DFT results

According to r2SCAN, H at the asymmetric 61.9° grain boundary (1 -5 5)/(-7 -1 1) (Σ17) in fluorite CoSi2 (lowest-energy configuration found, 3.96 solute atoms/nm²) (remark: may depend on the cell's size) has a minimum H-Co distance of 1.58 Å and an average Voronoi volume of the H solute atoms of 10.2 Å^3.